Computed values

Crystal & Space group & Method & Bare Drude plasma energy [eV] & Smallest principal value of unscreened ħω_p [eV] & Lowest plasmon frequency [eV] & −ε′/ε″ (633 nm) & Solar absorptance at zero transmittance [%] & Luminous transmittance of a 10 nm thick film [%] \\
\hline
Sr$_2$Mg$_2$Zn$_{15}$ & #166 & DFT (r2SCAN) & 4.78 & 4.62 & 11.56 & 0.64 & 25 & 15 \\